HfNi2Si2 [I4/mmm], Cu incorporated on the Si sublattice, 1-in-10 replacement; vdW-DF-cx (remark: doubtful: it includes the strain energy of another functional's geometry); substitution energy: 1.88 eV
EuZn11 [I41/amd], Au substituting for Zn (site 1 of 3), 1 in 22; PET-OMat-S (machine-learned potential); substitution energy: -0.55 eV
andalusite (Al2O5Si), Li incorporated on the Si sublattice, 1-in-4 replacement; r2SCAN+D4; substitution energy: 10.34 eV
CoLa8Rh3 [R-3m], Sr incorporated on the La sublattice (next to 3 Rh), 1-in-16 replacement; PET-OMat-S (machine-learned potential); substitution energy: 0.47 eV
C4Hf2NbTa [I4/mmm], Si incorporated on the C sublattice (next to 4 Hf, 1 Nb and 1 Ta), 1-in-16 replacement; HSE06; substitution energy: 4.04 eV
Cs2SnTe4Zn [I-42m], Ga incorporated on the Sn sublattice, 1-in-4 replacement; r2SCAN+SOC (remark: doubtful: it includes the strain energy of another functional's geometry); substitution energy: 0.33 eV
Ge2Zr3 [P4/mbm], Hf incorporated on the Zr sublattice (4-fold site), 1-in-18 replacement; r2SCAN; substitution energy: 0.17 eV
211 MAX phase AlCNb2, Pd incorporated on the Al sublattice, 1-in-8 replacement; PET-MAD-S 1.6 (machine-learned potential); substitution energy: 0.47 eV
As2SSe2 [C2/m], Si incorporated on the As sublattice (6-fold site), 1-in-12 replacement; rVV10; substitution energy: -0.13 eV
Hf3S7SeZr [P3m1], Sn incorporated on the Hf sublattice (site 2 of 3), 1-in-12 replacement; rVV10; substitution energy: 3.75 eV
PtPdSi [Pm], Ge substituting for Si (site 3 of 3), 1 in 12; PET-MAD-S 1.6 (machine-learned potential); substitution energy: 0.85 eV
hexagonal gallium sesquisulfide, Bi incorporated on the S sublattice (site 3 of 3), 1-in-18 replacement; MS-PBEl (remark: doubtful: it includes the strain energy of another functional's geometry); substitution energy: 2.22 eV
Br5Cs3Li2 [Cm], S incorporated on the Br sublattice (3-fold site), 1-in-15 replacement; r2SCAN+D4; substitution energy: 2.75 eV
Ag2SiTe3 [Cm], Au incorporated on the Ag sublattice, 1-in-12 replacement; HSE06; substitution energy: 0.33 eV
AgZnPS4 [I-4], As substituting for P, 1 in 5; PBEsol+D3(BJ) (remark: doubtful: it includes the strain energy of another functional's geometry); substitution energy: 1.05 eV
SrCo2Al9 [P6/mmm], Au substituting for Co, 1 in 4; HSE06; substitution energy: 1.39 eV
ferroferric oxide (Fe3O4) [Amm2], Ni incorporated on the Fe sublattice (site 1 of 2), 1-in-18 replacement; HSE06 (remark: doubtful: the cells may be in different spin or electronic states, so their differences needn't come from the stated change); substitution energy: -0.69 eV
Li3ClI2 [Imm2], Se substituting for I, 1 in 10; PBEsol; substitution energy: 2.22 eV
VGa2Al8 [P-1], Zn substituting for Ga, 1 in 6; PBEsol; substitution energy: 0.06 eV
zinc-blende GaN [F-43m], W substituting for Ga, 1 in 16; r2SCAN+rVV10; substitution energy: 4.50 eV
Al2GaSb3 [P2], Pb incorporated on the Ga sublattice, 1-in-4 replacement; HSE06 (remark: doubtful: it includes the strain energy of another functional's geometry); substitution energy: 1.37 eV
Cd2Hg3Zn2Te7 [Cm], Se substituting for Te (site 3 of 7), 1 in 21; HSE06 (remark: doubtful: it includes the strain energy of another functional's geometry); substitution energy: -0.04 eV
C2GaZr4 [Cmcm], Ta incorporated on the Zr sublattice (4-fold site), 1-in-24 replacement; PET-OMAD-S (machine-learned potential); substitution energy: 0.79 eV
Ga4NP2Sb [Pmm2], Se incorporated on the Sb sublattice, 1-in-4 replacement; SOGGA11; substitution energy: -0.97 eV
Se2Te [C2], Al incorporated on the Te sublattice, 1-in-8 replacement; r2SCAN+D3(BJ); substitution energy: -1.29 eV
chalcopyrite cadmium tin arsenide, Fe incorporated on the Cd sublattice, 1-in-8 replacement; PBEsol; substitution energy: 1.26 eV
Ni3Sn [I4/mmm], Al substituting for Sn, 1 in 8; PET-OMat-S (machine-learned potential); substitution energy: -0.88 eV
Pd3S [Cmcm], Ag incorporated on the Pd sublattice (9-fold site), 1-in-24 replacement; BEEF-vdW (remark: doubtful: it includes the strain energy of another functional's geometry); substitution energy: 0.19 eV
quicklime (CaO), Sn incorporated on the Ca sublattice, 1-in-16 replacement; LDA (remark: doubtful: it includes the strain energy of another functional's geometry); substitution energy: 4.66 eV
Fe11Si5 [Pm-3m], Ag substituting for Si (site 1 of 3), 1 in 10; PET-OMat-S (machine-learned potential); substitution energy: 3.41 eV
GaTaO4 [Cmmm], F substituting for O (next to 1 Ga and 2 Ta), 1 in 16; r2SCAN+D3(BJ)-ATM; substitution energy: 0.32 eV
WC-type niobium mononitride, Pt incorporated on the Nb sublattice, 1-in-18 replacement; r2SCAN; substitution energy: 4.91 eV